Simulation summary

Crystal & Space group & System & lab value & Functional & Theoretical lowest direct bandgap [eV] \\
\hline
Al2 As2 B1 Ga1 Sb2 & Cm & - & - & GGA-PBEsol & 0.155 \\
Ga3Al2Sb5 & Imm2 & (100) surface, 4.3 Å film & Al0.4Ga0.6Sb (alloy, F-43m): band gap = 1.16 eV (300 K, cast ingot, p-type 8.6e17 to 2.8e18 cm-3, optical) & r²SCAN & 1.569 \\